Relaxed structures from a DFT study of an N vacancy near the interface of Si3N4 on the polar faces of Al0.25Ga0.75N

They can include metastable forms and reference structures, such as a clean host or a free molecule. Learned potentials proposed many of the starting structures, and made any amorphous part.

A periodic cell (Al20Ga55H21N145Si50, charge +1), relaxed in r2SCAN:
291
Lattice="11.4786 0 0 -0.4415 11.4701 0 -0.3003 -0.2072 23.7841" pbc="T T T"
H 7.297 10.309 0.023
N 10.194 1.196 0.478
N 0.038 6.628 0.541
N 9.171 4.405 0.681
N 6.988 1.977 0.784
N 3.828 2.712 0.832
N 0.746 3.519 0.838
N 6.086 5.025 0.766
N 2.119 8.896 0.846
N 10.559 9.676 0.825
N 4.3 11.077 0.774
N 8.3 7.367 0.92
N 5.242 8.041 0.91
N 1.631 0.41 0.958
N 3.096 5.804 0.955
N 7.471 10.418 1.012
Ga 8.741 2.492 1.232
Ga 10.136 7.852 1.323
Al 9.251 10.964 1.318
Ga 6.533 0.272 1.412
Ga 3.358 0.891 1.431
Al 0.4 1.677 1.35
Ga 5.684 3.186 1.387
Ga 2.574 4.092 1.45
Ga 10.948 4.87 1.394
Ga 7.831 5.567 1.44
Al 4.761 6.267 1.444
Ga 1.784 7.046 1.37
Al 0.832 10.182 1.418
Ga 6.985 8.628 1.541
Ga 3.898 9.329 1.488
N 8.788 2.504 3.249
N 9.231 10.922 3.247
N 0.353 1.75 3.272
N 10.961 4.841 3.312
N 10.097 7.833 3.293
N 0.847 10.067 3.338
N 6.525 0.198 3.366
N 3.486 0.948 3.382
N 5.658 3.315 3.351
N 2.571 4.05 3.401
N 7.822 5.541 3.369
N 4.821 6.325 3.369
N 1.727 7.108 3.377
N 3.892 9.315 3.418
N 6.948 8.605 3.456
Ga 1.679 0.44 3.909
Ga 10.095 1.234 3.937
Ga 6.992 2.007 3.916
Ga 9.198 4.275 3.937
Al 3.037 5.823 3.911
Ga 10.539 9.625 3.945
Ga 3.899 2.748 3.977
Ga 0.802 3.512 3.956
Al 6.08 5.049 3.962
Ga -0.041 6.604 3.984
Ga 8.333 7.334 3.969
Al 5.211 8.073 4.005
Al 2.134 8.852 3.991
Ga 7.452 10.43 3.961
Ga 4.341 11.139 4.024
N 2.992 5.84 5.844
N 1.686 0.447 5.893
N 10.097 1.21 5.898
N 6.983 1.951 5.894
N 3.889 2.744 5.924
N 0.772 3.534 5.916
N 9.247 4.286 5.893
N 6.096 5.035 5.851
N 8.332 7.346 5.924
N 5.188 8.125 5.889
N 2.161 8.85 5.899
N 10.524 9.6 5.934
N 7.423 10.45 5.921
N -0.039 6.547 5.952
N 4.368 11.125 5.981
Al 6.545 0.209 6.522
Ga 8.755 2.485 6.497
Ga 5.663 3.25 6.521
Ga 2.566 4.046 6.511
Al 10.976 4.782 6.506
Ga 7.862 5.534 6.475
Ga 4.768 6.314 6.504
Al 1.72 7.094 6.476
Ga 6.969 8.642 6.485
Al 3.892 9.365 6.515
Ga 0.828 10.134 6.541
Ga 9.209 10.901 6.537
Ga 3.452 0.958 6.55
Ga 0.384 1.73 6.55
Ga 10.097 7.818 6.595
N 6.542 0.212 8.43
N 8.751 2.497 8.443
N 10.982 4.79 8.405
N 7.823 5.545 8.415
N 1.704 7.11 8.37
N 6.965 8.624 8.435
N 3.925 9.329 8.408
N 3.429 1.005 8.518
N 0.416 1.702 8.528
N 5.631 3.285 8.482
N 2.608 4.01 8.476
N 4.819 6.317 8.467
N 0.852 10.196 8.527
N 9.215 10.906 8.499
Ga 9.192 4.303 9.018
Al 6.095 5.031 9.043
Ga -0.061 6.602 8.979
Ga 8.314 7.34 8.969
Al 5.223 8.087 9.021
Ga 10.083 1.262 9.112
Ga 6.973 1.998 9.089
Al 3.901 2.763 9.097
Ga 0.848 3.521 9.132
Ga 3.014 5.814 9.084
Ga 2.166 8.858 9.118
Ga 7.422 10.41 9.092
Ga 4.313 11.137 9.063
Al 1.739 0.481 9.171
Ga 10.614 9.889 9.296
N 9.194 4.32 10.935
N 6.131 5.012 10.933
N -0.034 6.672 10.899
N 8.373 7.399 10.871
N 5.218 8.092 10.903
N 3.904 2.776 10.995
N 2.959 5.853 11.026
N 7.432 10.42 11.046
N 4.264 11.057 11.001
N 1.688 0.464 11.089
N 10.066 1.304 11.052
N 7.038 1.989 11.057
N 0.815 3.508 11.125
N 2.185 8.819 11.076
N 10.564 9.783 11.235
Ga 10.962 4.88 11.509
Ga 6.988 8.602 11.546
Ga 6.46 0.179 11.593
Al 8.782 2.59 11.575
Ga 5.67 3.239 11.633
Ga 7.866 5.629 11.563
Ga 4.782 6.279 11.553
Ga 10.102 7.916 11.602
Al 3.939 9.275 11.605
Ga 3.48 0.982 11.712
Al 0.352 1.718 11.656
Al 1.667 7.086 11.659
Ga 2.605 4.067 11.784
Ga 9.106 11.056 11.798
Ga 0.979 10.137 11.9
H 0.225 1.501 13.228
H 3.692 1.125 13.285
N 6.096 0.026 13.421
N 8.946 2.955 13.376
N 10.799 5.217 13.43
N 5.009 6.117 13.445
N 6.983 8.283 13.426
N 8.084 5.784 13.471
N 1.389 7.166 13.527
N 9.993 7.833 13.484
N 4.061 8.702 13.545
N 5.578 3.151 13.722
N 2.953 4.288 13.651
N 9.027 0.003 13.801
N 1.577 9.843 13.813
H 6.55 3.405 13.938
H -0.01 4.549 13.851
Si 9.153 4.578 13.921
H 4.263 9.634 13.947
Si 8.396 7.426 14
Si 5.491 7.626 14.035
Si -0.212 6.853 14.112
Si 4.555 4.666 14.211
H 0.444 2.658 14.289
Si 2.386 8.348 14.31
H 9.327 10.983 14.363
Si 5.612 1.357 14.457
Si 6.958 11.195 14.487
Si 8.843 1.739 14.566
N 0.549 3.406 14.987
N 7.268 1.397 15.145
Si 2.172 3.908 15.115
Si 0.894 10.614 15.11
N 1.524 0.816 15.373
N 10.666 10.657 15.526
N 9.206 4.336 15.586
N 3.371 2.748 15.7
N 5.689 7.665 15.743
N 8.463 7.864 15.704
N 4.66 0.475 15.766
N 10.099 1.849 15.762
N 6.589 10.184 15.783
N 4.708 4.846 15.94
N -0.385 6.801 15.859
Si 10.619 3.471 16.02
N 2.806 8.051 15.993
Si -0.101 0.817 16.138
Si 3.022 1.188 16.14
H 9.037 5.121 16.201
N 1.948 5.263 16.238
Si 7.035 8.596 16.294
Si 9.802 7.59 16.746
Si 4.37 7.934 16.74
N 1.279 10.023 16.743
Si 4.538 3.354 16.838
Si 5.267 10.871 16.778
H 6.431 2.083 16.933
Si 0.498 5.759 17.002
Si 3.439 5.402 17.05
Si -0.372 10.203 17.149
Si 2.505 9.169 17.45
N 4.24 9.581 17.376
N 11.072 4.217 17.462
N 5.696 2.377 17.581
H 6.808 6.048 17.688
N 2.593 1.36 17.786
N 10.293 8.921 17.789
N -0.148 0.32 17.858
N 9.395 6.437 17.934
N 4.051 6.71 17.946
N 6.849 0.126 18.029
N 3.488 4.012 18.049
N 7.08 8.772 18.005
H 2.039 0.621 18.193
N 0.602 6.754 18.436
H 8.739 2.143 18.511
Si 7.925 5.995 18.645
Si 7.368 10.365 18.735
Si 2.667 2.739 18.791
Si 10.06 3.89 18.905
Si 5.912 1.283 19.01
N 9.642 2.21 18.974
N 8.353 4.431 19.193
Si 10.564 6.515 19.221
N 2.104 8.853 19.185
Si 10.357 0.688 19.275
N 8.975 10.675 19.358
Si 10.106 9.299 19.495
Si 6.498 8.128 19.57
Si 4.27 6.283 19.672
N 4.975 -0.06 19.809
N 1.293 3.03 19.822
Si 1.602 7.272 19.791
N 10.927 4.982 19.929
N 3.808 2.308 19.978
N 5.421 4.908 20.018
N 2.561 5.864 20.125
N 7.495 6.865 20.098
N 4.89 7.928 20.122
N 6.397 2.481 20.232
N 9.896 7.773 20.169
N 6.637 9.756 20.172
Si 7.107 4.05 20.292
N 2.138 0.322 20.36
N -0.031 9.891 20.448
Si 1.714 10.067 20.431
Si 1.122 4.657 20.468
Si 3.77 0.746 20.648
Si 4.891 3.375 20.611
Si 4.777 9.738 20.655
Si 1.123 1.598 20.906
N 10.983 0.938 20.996
H -0.392 10.703 20.966
Si 8.691 7.376 21.322
N 0.702 7.371 21.415
H 0.159 8.235 21.373
N 3.133 9.878 21.528
Si 7.256 10.094 21.772
N 8.363 0.283 22.014
N 7.344 4.326 22.034
N 0.772 4.83 22.183
N 9.544 6.031 22.217
N 8.202 8.747 22.18
H 7.557 0.832 22.336
N 4.067 0.943 22.329
N 4.503 3.65 22.269
N 5.527 10.148 22.262
Si 9.802 1.256 22.368
N 1.662 2.294 22.396
N 10.103 3.036 22.38
H 5.466 6.146 22.397
Si -0.166 6.243 22.497
Si 8.954 4.406 22.686
Si 5.76 4.754 22.793
Si 4.044 10.827 22.805
Si 3.418 2.414 22.893
Si 0.366 3.35 22.895
H 1.889 8.673 23.607
H 10.208 9.45 23.584
H 7.942 7.32 23.692
H 4.975 7.894 23.673

A periodic cell (Al20Ga55H21N145Si50, net moment 1 μB), relaxed in r2SCAN:
291
Lattice="11.4786 0 0 -0.4415 11.4701 0 -0.3003 -0.2072 23.7841" pbc="T T T"
H 7.301 10.329 0.02
N 10.191 1.193 0.481
N 0.033 6.626 0.54
N 9.168 4.401 0.679
N 6.984 1.974 0.781
N 3.823 2.709 0.834
N 0.743 3.516 0.839
N 6.079 5.021 0.765
N 2.111 8.895 0.849
N 10.554 9.674 0.825
N 4.296 11.075 0.775
N 3.089 5.801 0.946
N 8.293 7.364 0.915
N 5.231 8.039 0.903
N 1.625 0.407 0.956
N 7.469 10.422 1.011
Ga 8.736 2.488 1.242
Ga 10.13 7.851 1.329
Al 9.25 10.96 1.331
Ga 6.53 0.272 1.422
Ga 3.351 0.887 1.438
Al 0.397 1.674 1.359
Ga 5.68 3.181 1.393
Ga 10.944 4.867 1.399
Ga 7.825 5.562 1.438
Al 4.752 6.265 1.445
Ga 1.779 7.044 1.378
Al 0.824 10.18 1.429
Ga 2.57 4.092 1.457
Ga 6.975 8.63 1.531
Ga 3.891 9.328 1.493
N 0.349 1.748 3.275
N 8.785 2.497 3.253
N 10.955 4.838 3.312
N 10.088 7.827 3.288
N 0.836 10.064 3.344
N 9.23 10.915 3.253
N 6.521 0.196 3.37
N 3.48 0.945 3.385
N 5.651 3.308 3.351
N 2.566 4.05 3.405
N 7.812 5.528 3.358
N 4.812 6.322 3.366
N 1.72 7.107 3.377
N 6.934 8.608 3.439
N 3.884 9.315 3.418
Ga 1.672 0.436 3.926
Ga 6.99 2.003 3.93
Ga 9.194 4.271 3.946
Al 3.029 5.824 3.923
Ga 10.093 1.225 3.952
Ga 3.892 2.745 3.986
Ga 0.795 3.511 3.969
Al 6.072 5.045 3.964
Ga -0.052 6.603 3.996
Ga 8.314 7.327 3.954
Al 5.204 8.072 4.006
Al 2.126 8.851 4.002
Ga 10.532 9.61 3.975
Ga 7.45 10.425 3.971
Ga 4.337 11.137 4.035
N 6.08 5.025 5.847
N 2.982 5.842 5.849
N 1.681 0.445 5.898
N 10.098 1.198 5.906
N 6.983 1.948 5.901
N 3.882 2.742 5.928
N 0.766 3.536 5.925
N 9.246 4.281 5.896
N -0.046 6.546 5.948
N 8.286 7.326 5.877
N 5.177 8.124 5.886
N 2.158 8.851 5.901
N 7.425 10.445 5.924
N 10.517 9.566 5.955
N 4.367 11.125 5.987
Al 6.55 0.203 6.534
Ga 8.761 2.478 6.512
Ga 5.659 3.245 6.531
Ga 2.561 4.048 6.522
Al 10.973 4.793 6.525
Ga 7.848 5.524 6.476
Ga 4.761 6.314 6.51
Al 1.705 7.099 6.487
Ga 6.964 8.634 6.485
Al 3.888 9.363 6.525
Ga 3.446 0.956 6.565
Ga 0.383 1.729 6.568
Ga 10.036 7.77 6.642
Ga 0.82 10.13 6.571
Ga 9.219 10.882 6.57
N 6.559 0.207 8.437
N 10.986 4.827 8.421
N 7.806 5.515 8.41
N 1.701 7.128 8.376
N 6.978 8.617 8.431
N 3.942 9.332 8.414
N 3.444 1.019 8.528
N 0.427 1.72 8.54
N 8.769 2.487 8.453
N 5.633 3.28 8.488
N 2.611 4.021 8.483
N 4.817 6.32 8.469
N 0.898 10.241 8.531
N 9.256 10.883 8.521
Ga 8.375 7.327 8.906
Ga 9.2 4.304 9.015
Al 6.095 5.03 9.044
Ga -0.094 6.697 8.999
Al 5.241 8.089 9.022
Ga 10.103 1.227 9.122
Ga 6.988 1.996 9.091
Al 3.905 2.772 9.104
Ga 0.84 3.545 9.135
Ga 3.004 5.832 9.086
Ga 2.167 8.883 9.121
Ga 7.461 10.402 9.092
Ga 4.325 11.141 9.064
Al 1.746 0.491 9.184
Ga 10.651 9.704 9.3
N 8.398 7.407 10.839
N 9.201 4.324 10.937
N 6.14 5.022 10.934
N -0.024 6.674 10.925
N 5.23 8.099 10.906
N 3.915 2.793 11.004
N 2.966 5.866 11.032
N 4.278 11.065 11.005
N 1.716 0.491 11.112
N 10.079 1.319 11.061
N 7.047 1.993 11.062
N 0.824 3.521 11.13
N 2.193 8.834 11.088
N 7.456 10.426 11.051
N 10.594 9.835 11.323
Ga 10.968 4.893 11.506
Ga 7.885 5.647 11.543
Ga 4.791 6.287 11.548
Ga 7.014 8.602 11.528
Ga 6.483 0.175 11.589
Al 8.793 2.595 11.574
Ga 5.686 3.252 11.631
Ga 10.122 7.958 11.592
Al 3.948 9.281 11.603
Ga 3.506 0.997 11.71
Al 0.362 1.732 11.66
Al 1.671 7.1 11.662
Ga 2.607 4.081 11.781
Ga 9.141 11.063 11.804
Ga 0.979 10.16 11.916
H 0.236 1.538 13.236
H 3.797 1.163 13.297
N 6.099 0.011 13.417
N 8.943 2.958 13.38
N 10.802 5.216 13.436
N 5.009 6.12 13.446
N 6.991 8.282 13.419
N 8.086 5.787 13.463
N 1.395 7.173 13.536
N 9.996 7.828 13.486
N 4.069 8.703 13.549
N 5.579 3.162 13.718
N 2.953 4.288 13.655
N 9.02 0.02 13.818
N 1.604 9.853 13.834
H 6.55 3.407 13.947
H -0.008 4.548 13.851
Si 9.153 4.582 13.915
H 4.274 9.637 13.945
Si 8.403 7.426 13.993
Si 5.499 7.628 14.028
Si -0.21 6.855 14.108
Si 4.557 4.668 14.207
H 0.441 2.663 14.287
Si 2.395 8.354 14.313
Si 5.581 1.349 14.427
H 9.32 10.994 14.367
Si 6.954 11.205 14.491
Si 8.828 1.744 14.569
N 0.549 3.402 14.997
N 7.245 1.405 15.14
Si 2.172 3.908 15.116
Si 0.899 10.614 15.12
N 1.519 0.817 15.379
N 10.67 10.655 15.534
N 9.204 4.341 15.585
N 3.369 2.745 15.703
N 5.693 7.666 15.742
N 8.464 7.864 15.704
N 4.651 0.466 15.765
N 10.088 1.851 15.771
N 6.589 10.187 15.786
N 4.709 4.844 15.941
N -0.382 6.801 15.862
Si 10.614 3.472 16.018
N 2.81 8.05 16.002
Si -0.108 0.818 16.137
Si 3.02 1.185 16.142
H 9.041 5.132 16.195
N 1.949 5.261 16.244
Si 7.037 8.597 16.291
Si 9.804 7.591 16.743
Si 4.375 7.933 16.741
Si 4.538 3.351 16.835
N 1.283 10.028 16.758
Si 5.264 10.87 16.774
H 6.417 2.067 16.918
Si 0.498 5.76 17.001
Si 3.442 5.401 17.05
Si -0.37 10.206 17.155
N 4.245 9.578 17.384
N 11.068 4.217 17.463
Si 2.509 9.167 17.452
N 5.694 2.37 17.578
H 6.808 6.048 17.686
N 2.592 1.359 17.79
N 10.295 8.921 17.792
N -0.152 0.323 17.862
N 9.395 6.44 17.936
N 4.057 6.707 17.948
N 6.85 0.126 18.03
N 7.082 8.771 18.005
N 3.491 4.01 18.051
H 2.031 0.622 18.192
N 0.602 6.751 18.44
H 8.744 2.141 18.499
Si 7.925 5.995 18.642
Si 7.367 10.364 18.734
Si 2.667 2.739 18.791
Si 10.057 3.889 18.903
Si 5.913 1.282 19.007
N 9.637 2.209 18.981
N 8.35 4.432 19.192
Si 10.563 6.514 19.221
N 2.107 8.849 19.19
Si 10.355 0.688 19.278
N 8.973 10.673 19.361
Si 10.105 9.297 19.495
Si 6.497 8.128 19.569
Si 4.27 6.281 19.672
N 4.974 -0.059 19.809
N 1.29 3.029 19.821
Si 1.601 7.269 19.794
N 10.924 4.98 19.93
N 3.803 2.308 19.982
N 5.42 4.907 20.019
N 2.561 5.862 20.127
N 7.494 6.863 20.097
N 4.89 7.926 20.124
N 6.394 2.482 20.229
N 9.896 7.771 20.17
N 6.635 9.756 20.172
Si 7.105 4.05 20.291
N 2.137 0.32 20.363
Si 1.714 10.065 20.433
Si 1.118 4.655 20.469
N -0.032 9.889 20.45
Si 3.769 0.746 20.649
Si 4.889 3.374 20.612
Si 4.777 9.739 20.656
Si 1.121 1.597 20.907
N 10.981 0.935 20.998
H -0.391 10.702 20.966
Si 8.69 7.373 21.321
N 0.7 7.368 21.417
H 0.159 8.232 21.376
N 3.133 9.878 21.529
Si 7.254 10.092 21.771
N 8.361 0.281 22.016
N 7.342 4.323 22.033
N 0.768 4.826 22.184
N 9.541 6.027 22.216
N 8.2 8.745 22.176
N 4.066 0.942 22.33
N 4.5 3.648 22.268
N 5.525 10.148 22.261
H 7.558 0.826 22.352
Si 9.801 1.252 22.376
N 1.66 2.293 22.396
N 10.102 3.032 22.38
H 5.466 6.142 22.395
Si -0.168 6.24 22.501
Si 8.951 4.402 22.688
Si 5.757 4.751 22.795
Si 4.043 10.827 22.809
Si 3.416 2.411 22.897
Si 0.363 3.347 22.898
H 1.878 8.673 23.611
H 10.204 9.451 23.585
H 7.938 7.313 23.687
H 4.957 7.89 23.666

A periodic cell (Al20Ga55H21N145Si50, charge +3), relaxed in HSE06:
291
Lattice="11.4786 0 0 -0.4415 11.4701 0 -0.3003 -0.2072 23.7841" pbc="T T T"
H 7.271 10.331 0.017
N 10.195 1.2 0.471
N 0.034 6.627 0.544
N 9.172 4.401 0.674
N 6.989 1.98 0.815
N 3.829 2.713 0.826
N 0.749 3.515 0.832
N 6.085 5.026 0.756
N 2.122 8.898 0.833
N 10.557 9.674 0.841
N 4.303 11.076 0.769
N 8.307 7.37 0.939
N 5.238 8.041 0.906
N 1.634 0.415 0.972
N 3.099 5.799 0.99
N 7.463 10.423 1.004
Ga 8.746 2.49 1.215
Al 0.399 1.676 1.34
Ga 1.79 7.05 1.338
Ga 10.141 7.848 1.322
Al 9.241 10.975 1.29
Ga 6.527 0.274 1.407
Ga 3.366 0.893 1.415
Ga 5.679 3.192 1.373
Ga 2.572 4.081 1.439
Ga 10.949 4.859 1.367
Ga 7.826 5.558 1.413
Al 4.768 6.266 1.435
Al 0.841 10.186 1.4
Ga 6.976 8.637 1.517
Ga 3.898 9.331 1.477
N 8.789 2.508 3.25
N 9.217 10.94 3.228
N 0.351 1.746 3.272
N 5.654 3.314 3.347
N 10.961 4.826 3.297
N 10.094 7.834 3.35
N 0.86 10.072 3.324
N 6.523 0.198 3.368
N 3.493 0.949 3.377
N 2.57 4.044 3.399
N 7.818 5.529 3.356
N 4.831 6.327 3.369
N 1.741 7.112 3.365
N 6.934 8.617 3.445
N 3.889 9.319 3.414
Ga 1.69 0.447 3.884
Ga 10.091 1.244 3.925
Ga 6.992 2.008 3.895
Ga 0.808 3.502 3.941
Ga 9.198 4.271 3.92
Al 6.076 5.04 3.949
Al 3.049 5.817 3.876
Ga 0.003 6.564 3.911
Ga 8.273 7.32 3.903
Ga 10.548 9.686 3.865
Ga 7.446 10.438 3.946
Ga 3.901 2.747 3.963
Al 5.199 8.076 3.992
Al 2.139 8.854 3.977
Ga 4.342 11.14 4.015
N 6.099 5.031 5.846
N 2.997 5.834 5.833
N 1.691 0.445 5.887
N 10.095 1.21 5.899
N 6.986 1.949 5.889
N 3.889 2.742 5.917
N 0.774 3.53 5.913
N 9.249 4.29 5.892
N -0.023 6.535 5.94
N 8.305 7.343 5.917
N 5.182 8.125 5.886
N 2.153 8.849 5.896
N 10.533 9.646 5.891
N 7.428 10.449 5.921
Ga 10.106 7.836 6.043
N 4.37 11.123 5.979
Al 6.545 0.211 6.516
Ga 3.457 0.958 6.535
Ga 0.386 1.723 6.531
Ga 8.751 2.483 6.485
Ga 5.661 3.239 6.503
Ga 2.571 4.04 6.493
Al 10.976 4.766 6.489
Ga 7.859 5.518 6.452
Ga 4.772 6.311 6.48
Al 1.742 7.091 6.454
Ga 6.949 8.659 6.465
Al 3.886 9.37 6.503
Ga 0.837 10.141 6.529
Ga 9.201 10.911 6.535
N 6.549 0.205 8.431
N 8.745 2.508 8.439
N 10.987 4.758 8.4
N 7.809 5.51 8.404
N 1.754 7.101 8.361
N 6.907 8.649 8.426
N 3.892 9.338 8.402
N 3.44 0.999 8.508
N 0.413 1.672 8.521
N 5.624 3.261 8.471
N 2.611 4.002 8.473
N 4.848 6.315 8.459
N 0.838 10.183 8.529
N 9.216 10.891 8.509
Ga 9.192 4.293 9.043
Al 6.069 4.978 9.048
Al 5.157 8.106 9.023
Ga 10.063 1.287 9.113
Ga 6.97 1.99 9.094
Al 3.905 2.747 9.098
Ga 0.877 3.448 9.143
Ga 3.087 5.782 9.093
Ga 0.253 6.316 9.118
Ga 7.908 7.235 9.101
Ga 2.157 8.866 9.143
Ga 7.419 10.422 9.122
Ga 4.32 11.136 9.066
Al 1.769 0.481 9.163
Ga 10.667 10.129 9.43
N 9.197 4.317 10.949
N 6.134 5.003 10.934
N -0.019 6.648 10.924
N 8.365 7.395 10.881
N 5.217 8.088 10.904
N 3.904 2.769 10.993
N 2.964 5.844 11.027
N 4.268 11.048 11.001
N 1.681 0.443 11.07
N 10.062 1.295 11.051
N 7.037 1.987 11.057
N 0.82 3.494 11.125
N 2.182 8.812 11.089
N 7.435 10.422 11.069
N 10.565 9.8 11.292
Ga 6.453 0.185 11.615
Al 8.777 2.581 11.592
Ga 10.958 4.837 11.569
Ga 7.86 5.598 11.615
Ga 4.788 6.273 11.574
Ga 10.107 7.92 11.604
Ga 6.97 8.624 11.594
Al 3.939 9.272 11.626
Ga 3.476 0.971 11.712
Al 0.354 1.698 11.659
Ga 5.665 3.224 11.654
Al 1.696 7.083 11.707
Ga 2.614 4.052 11.803
Ga 9.088 11.074 11.868
Ga 1 10.137 11.955
H 0.236 1.461 13.225
H 3.625 1.1 13.281
N 6.104 0.051 13.44
N 8.952 2.952 13.385
N 6.982 8.26 13.44
N 10.807 5.203 13.46
N 8.09 5.771 13.495
N 5.019 6.101 13.453
N 1.387 7.171 13.546
N 9.991 7.808 13.472
N 4.065 8.69 13.554
N 5.576 3.143 13.733
N 2.951 4.291 13.659
N 9.034 0.008 13.828
N 1.589 9.841 13.831
H -0.011 4.536 13.904
H 6.544 3.401 13.951
Si 9.161 4.567 13.95
Si 8.398 7.415 14.022
H 4.27 9.616 13.962
Si -0.212 6.846 14.132
Si 5.489 7.609 14.057
Si 4.551 4.655 14.232
H 0.464 2.641 14.328
Si 2.393 8.348 14.337
H 9.334 10.995 14.4
Si 5.629 1.37 14.498
Si 6.96 11.21 14.513
Si 8.854 1.749 14.595
N 0.557 3.406 15
Si 2.179 3.914 15.136
Si 0.904 10.616 15.13
N 7.281 1.404 15.169
N 1.533 0.816 15.381
N 10.678 10.659 15.532
N 9.211 4.316 15.607
N 3.382 2.753 15.7
N 8.468 7.866 15.71
N 4.669 0.486 15.776
N 10.12 1.847 15.77
N 5.694 7.662 15.756
N 6.588 10.184 15.789
N -0.39 6.796 15.866
Si 10.632 3.466 16.042
N 4.702 4.847 15.951
N 2.814 8.05 16.007
Si -0.086 0.812 16.154
Si 3.031 1.195 16.15
H 9.03 5.091 16.231
N 1.946 5.267 16.248
Si 7.038 8.598 16.304
N 1.284 10.02 16.749
Si 9.804 7.588 16.761
Si 4.378 7.936 16.758
Si 5.271 10.873 16.794
Si 4.536 3.356 16.855
H 6.434 2.085 16.953
Si 0.493 5.758 17.016
Si 3.435 5.406 17.063
Si -0.367 10.2 17.158
N 4.241 9.583 17.376
N 11.077 4.224 17.475
Si 2.51 9.168 17.461
N 5.688 2.372 17.59
H 6.811 6.053 17.7
N 2.589 1.372 17.787
N 10.296 8.918 17.793
N -0.14 0.316 17.864
N 9.401 6.431 17.943
N 6.842 0.127 18.036
N 4.052 6.713 17.956
N 7.081 8.775 18.01
N 3.489 4.017 18.06
H 2.046 0.629 18.198
N 0.602 6.758 18.44
H 8.73 2.156 18.572
Si 7.93 5.996 18.656
Si 7.368 10.368 18.739
Si 2.674 2.74 18.802
Si 10.066 3.897 18.918
Si 5.899 1.285 19.02
N 9.659 2.216 18.975
N 8.36 4.434 19.205
Si 10.568 6.52 19.232
N 2.11 8.851 19.187
Si 10.364 0.689 19.278
N 8.978 10.678 19.354
Si 10.106 9.303 19.497
Si 6.501 8.127 19.574
Si 4.273 6.285 19.68
N 4.981 -0.067 19.814
N 1.305 3.038 19.832
Si 1.603 7.271 19.79
N 10.937 4.988 19.939
N 3.824 2.294 19.972
N 5.423 4.91 20.034
N 2.562 5.867 20.128
N 7.496 6.864 20.105
N 4.893 7.931 20.123
N 6.402 2.486 20.233
N 9.892 7.779 20.174
N 6.643 9.754 20.176
Si 7.105 4.058 20.294
N 2.139 0.323 20.354
N -0.026 9.891 20.444
Si 1.717 10.068 20.427
Si 1.134 4.666 20.471
Si 4.897 3.369 20.613
Si 3.772 0.733 20.651
Si 4.784 9.739 20.655
Si 1.13 1.601 20.903
N 10.991 0.937 20.997
H -0.383 10.704 20.959
Si 8.687 7.377 21.323
N 0.693 7.367 21.403
H 0.148 8.227 21.351
N 3.139 9.889 21.522
Si 7.262 10.088 21.772
N 8.375 0.274 22.016
N 7.343 4.328 22.034
N 0.776 4.831 22.19
N 9.541 6.031 22.221
N 8.197 8.737 22.197
H 7.56 0.84 22.272
N 4.066 0.941 22.331
N 4.502 3.646 22.268
N 5.533 10.146 22.262
Si 9.81 1.254 22.356
N 1.664 2.293 22.397
N 10.105 3.033 22.381
H 5.453 6.15 22.396
Si -0.174 6.238 22.479
Si 8.954 4.404 22.676
Si 5.756 4.756 22.775
Si 4.051 10.828 22.795
Si 3.417 2.413 22.884
Si 0.365 3.346 22.885
H 1.893 8.686 23.596
H 10.201 9.436 23.601
H 7.966 7.337 23.71
H 4.966 7.887 23.67
